Within hybrid DFT (HSE06), amorphous indium gallium zinc oxide (In:Ga:Zn = 3:1:2 in atomic ratio) with interstitial fluorine (site of a threefold-coordinated fluoride anion at charge -1, F bound to Ga at 2.22 Å and In at 2.28 and 2.44 Å, EF at the bottom of the conduction band, with respect to ½F₂) (remark: a learned potential made the glass; not checked against measurements; one site in one model; includes a lasting rearrangement of the glass) is found to have an energy of formation for charge state -1 of -3.22 eV.
Within r2SCAN + T-matrix and Boltzmann transport, H at the N position in wurtzite AlN (charge state -1, 1 unpaired electron, off-center H, resembling a vacancy-interstitial pair, phonon-carrier scattering neglected, defect concentration 1×10²⁰ cm⁻³, directionally averaged) (remark: this method missed its lab check on dopants that give free carriers; the defect's scattering is probably a little low; leaves out scattering by the defect's spin or reorientation; the change in the bonds probably reaches beyond the atoms calculated) is found to have a κ_lat(200 K) of 141 W/m-K, a κ_lat(400 K) of 86.7 W/m-K and a κ_lat(600 K) of 65.7 W/m-K.
O interstitial in low-density amorphous InGaZnO₄ (4.75 g/cm³) (at a site where it rests at charge 0 as a peroxide ion, with O bonded to Ga at 1.84 Å, and O bonded to Zn at 1.90 Å, In at 2.18 Å, Fermi level at the conduction band minimum, against ½O2) was studied in HISS (remark: a learned potential made the glass; not checked against measurements, and a related check on crystals missed; one site in one model), where its energy of formation for charge state 0 equals 0.55 eV and its energy of formation for charge state -2 equals -1.82 eV.
Within r2SCAN+rVV10//rev-vdW-DF2, the conversion of surface-bound N(CH₃)₂ and CH₃OH into surface-bound HN(CH₃)₂ and CH₃O on Mo(110) (remark: not checked against measurements) is found to have an energy change of the surface reaction, each species adsorbed on its own of -0.87 eV.